First-principles data

| Formula | Space group | Case | Method | Result |
|---|---|---|---|---|
| orthorhombic Co2 Fe3 Ni7 | Pmm2 | +1.2% (001) biaxial strain | MACE-MPA-0 (machine-learned potential) | energy relative to the unstrained cell 2.429 meV/atom; mean in-plane stress, positive in tension 2.806 GPa |
| hexagonal Na3Sb | - | uniaxial strain ε = +2% along [1-100] | PET-OMat-S (machine-learned potential) | energy relative to the unstrained cell 1.121 meV/atom; uniaxial stress, positive in tension 0.579 GPa |
| trigonal ordered In0.5Ga0.25Al0.25N | P3m1 | uniaxial strain ε = -2.4% along [0001] | GFN1-xTB (tight binding) | energy relative to the unstrained cell 3.536 meV/atom; uniaxial stress, positive in tension -3.112 GPa |
| rhombohedral ordered GaAs0.6Sb0.4 | R3m | +1.2% (11-20) biaxial strain | PET-OMat-S (machine-learned potential) | energy relative to the unstrained cell 2.691 meV/atom; mean in-plane stress, positive in tension 1.330 GPa |